First-principles data

Formula & Space group & System & Theory & Remark & Computed band gap [eV] & experiment \\
\hline
CdI2-type HfS2 & - & - & DD-RSH-CAM & - & 1.85 & band gap 1.96 eV (indirect) \\
Mg6TiO8 & Fm-3m & - & DFT (PBEsol) & - & 3.62 & - \\
CaCo2Si2 & I4/mmm & fixed CaAg2Si2 cell & DFT (PBEsol) & - & 0.00 & - \\
As2GaN3 & P3m1 & - & HSE06 hybrid DFT & doubtful: it relaxed to a cell whose proportions differ from the given one's by over 8% & 1.02 & - \\
Sr2CaAu & P4mm & - & HSE06 hybrid DFT & - & 0.00 & - \\
Cd3HgS2Se2 & R3m & +1% biaxial strain in the (10-10) plane & r2SCAN+rVV10+SOC & - & 0.44 & - \\
rocksalt InP & - & (110) plane strained biaxially by +1% & HSE06 hybrid DFT & - & 0.00 & unstrained InP (F-43m): band gap 1.41 eV (direct) \\
beta-Ga2O3 & C2/m & -1% uniaxial strain along [010] & r2SCAN meta-GGA & - & 3.05 & unstrained Ga2O3 (C2/m): band gap 4.8 eV (approximate) \\